When a substitutional Bi impurity at the Se site (BiSe) (site 1 of 4) in a sheet of ZrHfS2Se2 (1 out of 12) is calculated with HSE06 hybrid DFT (remark: doubtful: the k-mesh, or the interpolation on it, may be too coarse), the work function φ is 5.10 eV. When a (100)-oriented niobium oxide arsenate surface in P4/n (6.6 Å thick film) is calculated with HSE12+SOC, the theoretical lowest direct bandgap is 5.099 eV.